SiHCl₂ adsorbed on the N(CH₃)₂-precovered, Si-terminated C54-TiSi₂(111) surface (3.7 N(CH₃)₂/nm²), in-plane cell area 1.36 nm² | r2SCAN+rVV10//rev-vdW-DF2 (remark: the same calculation in rev-vdW-DF2 missed its lab check on clean surfaces; the layer rearranges into a higher form than its reference, and a lower one may exist) | formation energy (against HCl(g), SiH4(g) and H2(g)): -2.04 eV | change in adsorption energy from the clean surface (positive if weaker): 0.26 eV
cyclo[C(CH)CCCHCH]* on Si-terminated NiSi₂(111) | r2SCAN+rVV10//rev-vdW-DF2 (remark: the same calculation in rev-vdW-DF2 missed its lab check) | formation energy (against CH4(g) and H2(g)): 9.06 eV